Calculated properties

IrCoAl2 in P4/mmm, on the lattice of IrCoGa2 by TASK => magnetic moment per atom 0.10 μB per atom
Fe-Ni-Cu compound FeNi9Cu2 in P4/mmm, tetragonal by PET-OMat-S (machine-learned potential) => lowest ω_opt(Γ) (< 0 if imaginary) 107.2 cm-1
Sr2TeCl2 in P-3m1, trigonal by r²SCAN+rVV10 => formation energy -2.55 eV per atom
InGa2Al4P7 (indium gallium aluminum phosphide) in Imm2, orthorhombic by PET-OMAD-S (machine-learned potential) => volume per atom 21.0 A^3/atom
SbNbO4 in Cmc2_1, orthorhombic by r2SCAN => unit-cell parameter a 3.929 angstrom, unit-cell parameter b 14.70 angstrom, c lattice constant 5.775 angstrom, density 5.551 g/cm3, average nearest-neighbour interatomic distance 1.949 angstrom [experimental value: SbNbO4 (stibiocolumbite, Pna21): density = 5.728 g/cm³ (calculated from X-ray cell)]
Au3VSSe3 in R3m, rhombohedral by HSE06 => volume per atom 27.1 A^3/atom
ScAl3BN5 in R3m by HSE06+BSE => binding energy E_bind of the lowest momentum-direct exciton 0.754 eV, energy of the first bright exciton 3.486 eV, real part of the complex refractive index at 589 nm with excitonic effects 2.300
In3Ga4Sb3As4 in R3m, rhombohedral, -3% (10-10) biaxial strain by PBEsol => total energy per atom referenced to zero strain 17.44 meV/atom, ⟨σ∥⟩ (tension positive) -3.354 GPa